Relaxed structures from a DFT study of P on In's site next to a vacancy of In in InP (F-43m)

They can include metastable forms, forms that only their symmetry keeps from distorting, and reference structures, such as a clean host or a free molecule. Many lattices were held, and may come from another functional. Learned potentials proposed many of the starting structures, and made any amorphous part.

A supercell with the defect (106 In and 109 P atoms, net moment 1 μB), relaxed in HSE06:
215
Lattice="0 0 17.7201 0 17.7203 0 -17.7203 0 0" pbc="T T T"
P -17.654 0.025 0.027
In -2.898 2.9 0.05
In -11.832 5.884 0.001
In -0.005 5.932 0
In -2.96 8.873 -0.001
In -14.92 14.88 0.012
In -11.812 17.716 0.001
P -1.284 16.431 1.285
P -16.408 1.361 1.364
P -16.273 13.264 1.447
P -4.324 13.365 1.417
P -10.333 1.469 1.473
P -4.441 1.468 1.47
P -13.332 4.387 1.473
P -7.385 4.424 1.471
P -1.479 4.453 1.479
P -16.245 7.387 1.481
P -10.344 7.378 1.467
P -4.436 7.385 1.469
P -13.298 10.34 1.472
P -1.473 10.336 1.469
P -7.368 10.359 1.461
P -10.343 13.297 1.466
P -13.302 16.239 1.461
P -7.374 16.242 1.463
In -2.897 0.048 2.902
In -11.814 2.943 2.947
In -14.774 5.906 2.949
In -8.862 5.907 2.949
In -11.814 8.865 2.947
In -5.911 8.868 2.946
In -0.006 8.869 2.948
In -14.781 11.82 2.94
In -8.857 11.821 2.941
In -2.949 11.825 2.925
In -17.659 14.805 2.902
In -5.864 14.767 2.909
In -14.794 17.671 2.929
In -8.852 17.711 2.944
In -0.062 2.949 2.951
In -5.916 2.954 2.958
In -2.972 5.924 2.964
In -11.819 14.763 2.951
P -13.332 1.469 4.39
P -7.385 1.467 4.428
P -16.249 4.396 4.4
P -10.339 4.423 4.427
P -4.437 4.429 4.434
P -13.293 7.383 4.427
P -7.388 7.388 4.427
P -1.475 7.386 4.43
P -16.249 10.339 4.426
P -10.332 10.34 4.424
P -4.426 10.347 4.417
P -13.296 13.287 4.426
P -7.366 13.307 4.402
P -1.467 13.346 4.371
P -10.337 16.245 4.422
P -4.371 16.257 4.369
P -1.477 1.476 4.456
P -16.248 16.25 4.451
In -14.773 2.946 5.909
In -8.862 2.945 5.91
In -2.971 2.959 5.928
In -11.816 5.905 5.909
In -5.916 5.91 5.914
In -0.007 5.887 5.891
In -14.772 8.863 5.907
In -8.863 8.864 5.908
In -2.956 8.867 5.905
In -11.812 11.815 5.908
In -5.91 11.819 5.898
In -0.007 11.841 5.876
In -14.758 14.757 5.92
In -8.848 14.771 5.899
In -2.943 14.775 5.898
In -11.831 17.717 5.887
In -5.879 17.713 5.878
In -0.004 17.717 5.936
P -16.245 1.478 7.39
P -10.345 1.464 7.381
P -4.435 1.465 7.388
P -13.293 4.422 7.387
P -7.388 4.423 7.391
P -1.475 4.426 7.389
P -16.249 7.368 7.372
P -10.337 7.384 7.387
P -4.43 7.385 7.388
P -13.292 10.337 7.388
P -7.386 10.339 7.383
P -1.475 10.35 7.37
P -16.252 13.29 7.381
P -10.33 13.296 7.384
P -4.433 13.3 7.371
P -13.291 16.25 7.387
P -7.37 16.249 7.378
P -1.479 16.241 7.395
In -0.011 8.846 8.849
In -11.814 2.943 8.869
In -5.911 2.941 8.871
In -0.007 2.945 8.873
In -14.772 5.904 8.866
In -8.863 5.905 8.866
In -2.957 5.901 8.869
In -11.813 8.862 8.865
In -5.91 8.861 8.865
In -14.776 11.815 8.866
In -8.858 11.817 8.868
In -2.962 11.821 8.858
In -11.811 14.771 8.866
In -5.896 14.773 8.876
In -0.001 14.758 8.875
In -14.777 17.715 8.869
In -8.86 17.712 8.874
In -2.958 17.716 8.877
P -13.298 1.469 10.344
P -1.472 1.466 10.341
P -16.249 4.423 10.342
P -10.332 4.42 10.343
P -13.292 7.384 10.34
P -7.386 7.38 10.342
P -16.255 10.325 10.329
P -10.341 10.341 10.344
P -4.433 10.334 10.336
P -13.306 13.304 10.347
P -7.384 13.292 10.345
P -1.506 13.303 10.331
P -16.273 16.271 10.334
P -7.368 1.457 10.362
P -4.426 4.413 10.35
P -1.476 7.367 10.352
P -4.409 16.23 10.357
P -10.359 16.254 10.364
In -14.781 2.938 11.823
In -8.856 2.938 11.824
In -2.949 2.922 11.829
In -11.811 5.904 11.818
In -5.911 5.894 11.822
In -0.007 5.874 11.842
In -14.775 8.861 11.818
In -8.858 8.864 11.82
In -2.963 8.854 11.823
In -11.824 11.821 11.824
In -5.885 11.83 11.833
In -0.074 11.782 11.787
In -14.796 14.815 11.811
In -8.861 14.771 11.824
In -5.857 17.714 11.849
In -2.87 14.844 11.899
In -0.116 17.633 11.876
In -11.865 17.711 11.862
P -16.203 13.193 13.197
P -16.274 1.446 13.266
P -10.343 1.463 13.3
P -13.295 4.422 13.291
P -7.367 4.399 13.31
P -1.467 4.369 13.348
P -16.252 7.378 13.292
P -10.329 7.379 13.299
P -4.434 7.368 13.302
P -13.303 10.341 13.306
P -7.385 10.341 13.295
P -1.507 10.326 13.305
P -10.354 13.305 13.307
P -4.389 13.288 13.291
P -7.373 16.242 13.299
P -4.326 1.415 13.369
P -1.221 15.997 13.44
P -13.389 16.275 13.376
In -2.775 17.51 14.708
In -17.66 2.899 14.808
In -11.818 2.947 14.767
In -5.866 2.907 14.77
In -14.758 5.917 14.761
In -8.848 5.895 14.774
In -2.945 5.896 14.777
In -11.811 8.861 14.773
In -5.898 8.872 14.776
In -0.002 8.871 14.76
In -14.794 11.806 14.814
In -8.863 11.82 14.773
In -2.873 11.893 14.845
In -11.859 14.774 14.777
In -5.874 14.752 14.756
In -8.857 17.708 14.769
In -14.921 0.014 14.883
P -1.222 13.429 15.999
P -13.301 1.458 16.244
P -7.375 1.46 16.245
P -10.337 4.418 16.249
P -1.48 7.392 16.243
P -4.412 10.353 16.234
P -7.374 13.295 16.245
P -10.347 16.239 16.242
P -4.386 16.234 16.236
P -16.249 4.447 16.253
P -4.373 4.367 16.26
P -13.291 7.383 16.253
P -7.371 7.375 16.253
P -16.272 10.331 16.271
P -10.359 10.36 16.256
P -13.389 13.371 16.276
P -1.285 1.282 16.434
P -16.609 16.39 16.389
In -2.774 14.706 17.509
In -0.114 11.869 17.637
In -14.794 2.926 17.674
In -8.853 2.94 17.715
In -5.88 5.876 17.715
In -14.777 8.866 17.718
In -8.86 8.872 17.716
In -5.858 11.846 17.717
In -11.864 11.859 17.713
In -8.857 14.767 17.71
In -5.885 17.691 17.693
